DFT results

1. gallium aluminum arsenide GaAlAs2 in Pmn21, #31, (1 1 0)-oriented surface, 7.2 Å thin film: PET-MAD-S 1.6 (machine-learned potential) surface energy 1.26 J/m2
2. scandium gallium nitride ScGaN2 in P3m1, #156, (11-20)-oriented surface, 10.2 Å thin film: PBEsol (remark: doubtful: it includes the strain energy of another functional's geometry) surface energy 1.47 J/m2
3. calcium aluminum lead silicide CaAl2PbSi in P3m1, #156, (11-20)-oriented surface, 4.3 Å thin film: PBE surface energy 0.56 J/m2
4. PtSi4 in P4/nbm, (101) surface, 3.6 Å film: BLYP (remark: doubtful: it includes the strain energy of another functional's geometry) surface energy 0.27 J/m2
5. strontium platinum arsenide SrPtAs in P63/mmc, #194, (11-20)-oriented surface, 6.4 Å thin film: PBE surface energy 0.91 J/m2
6. TaWN2 in Imm2, (100) surface, 4.4 Å film: PBE surface energy 2.57 J/m2
7. molybdenum nitride MoN in I4/mmm, #139, (1 1 0)-oriented surface, 4.0 Å thin film: PBE surface energy 1.39 J/m2
8. Ta2AsP(0 1 0) surface in Imm2, #44, 5.1 Å thin film: PBEsol (remark: doubtful: it includes the strain energy of another functional's geometry) surface energy 2.83 J/m2
9. fluorite-type LuH2 in Fm-3m, (110) surface, 7.1 Å film: PBE surface energy 1.24 J/m2
10. rock-salt AgCl in Fm-3m, (001) surface, 16.9 Å film: PBE surface energy 0.12 J/m2
11. Heusler TiCo2Sn(1 1 0) surface in Fm-3m, #225, 8.6 Å thin film: PBE surface energy 1.62 J/m2
12. As3P in R-3m, (10-11) surface, 5.4 Å film: PET-OMAD-S (machine-learned potential) surface energy 0.16 J/m2
13. intermetallic NiAg(1 1 0) surface in Pm-3m, #221, 17.0 Å thin film: MACE-MPA-0 (machine-learned potential) surface energy 0.88 J/m2
14. Mg2PCl(11-20) surface in P-6m2, #187, 11.2 Å thin film: PBEsol surface energy 0.33 J/m2
15. intermetallic MgAl4(0 1 0) surface in P-1, #2, 18.8 Å thin film: LDA (remark: doubtful: it includes the strain energy of another functional's geometry) surface energy 1.07 J/m2
16. intermetallic W6Mo(11-20) surface in R-3, #148, 11.9 Å thin film: EAM (force field) surface energy 3.00 J/m2
17. SnO2 in Pbca, (010) surface, 14.5 Å film: PBEsol surface energy 1.38 J/m2
18. scandium aluminum nitride Sc3Al2N5 in C2/m, #12, (1 0 0)-oriented surface, 8.8 Å thin film: MACE-MPA-0 (machine-learned potential) surface energy 2.62 J/m2
19. Hg2MgSTe2(1 0 0) surface in Imm2, #44, 4.5 Å thin film: PBE (remark: doubtful: it includes the strain energy of another functional's geometry) surface energy 0.17 J/m2
20. intermetallic TiMo(1 0 0) surface in Cmmm, #65, 10.9 Å thin film: PBE (remark: doubtful: it includes the strain energy of another functional's geometry) surface energy 2.45 J/m2
21. intermetallic TlIn(10-10) surface in R-3m, #166, 7.0 Å thin film: PET-MAD-S 1.6 (machine-learned potential) surface energy 0.34 J/m2
22. titanium silicide TiSi in Cmmm, #65, (0 1 0)-oriented surface, 10.3 Å thin film: r2SCAN surface energy 1.21 J/m2
23. scheelite-type CaMoO4(0 0 1) surface in I41/a, #88, 5.7 Å thin film: PBEsol surface energy 0.44 J/m2
24. ruthenium cobalt silicide RuCoSi4 in C2/m, #12, (1 1 0)-oriented surface, 10.7 Å thin film: MACE-MPA-0 (machine-learned potential) surface energy 1.66 J/m2
25. iron antimonide FeSb2 in Pnnm, #58, (0 0 1)-oriented surface, 7.8 Å thin film: LDA (remark: doubtful: it includes the strain energy of another functional's geometry) surface energy 1.40 J/m2
26. Ga5AlN6 in P31m, (10-10) surface, 9.6 Å film: r2SCAN (remark: doubtful: it includes the strain energy of another functional's geometry) surface energy 2.04 J/m2
27. sodium gallium selenide NaGaSe2 in I4/mcm, #140, (1 0 1)-oriented surface, 4.9 Å thin film: optB88-vdW (remark: doubtful: it includes the strain energy of another functional's geometry) surface energy 0.34 J/m2
28. InAl2PAs2(1 0 0) surface in I-4m2, #119, 10.1 Å thin film: revTPSS (remark: doubtful: it includes the strain energy of another functional's geometry) surface energy 0.68 J/m2
29. Co2Al5 in C2/m, (001) surface, 5.9 Å film: LDA surface energy 1.69 J/m2
30. hcp Al(10-10) surface, 14.8 Å thin film: MS2 (remark: doubtful: it includes the strain energy of another functional's geometry) surface energy 0.99 J/m2; vs observed: Al (fcc, Fm-3m): mean surface energy 1.169 J/m² (polycrystal, ultrasonic measurement)
31. platinum palladium telluride PtPdTe4 in P21/c, #14, (0 1 0)-oriented surface, 10.2 Å thin film: PBEsol surface energy 0.43 J/m2
32. CuGaSeTe in Cc, (010) surface, 12.3 Å film: PET-OMAD-S (machine-learned potential) surface energy 0.35 J/m2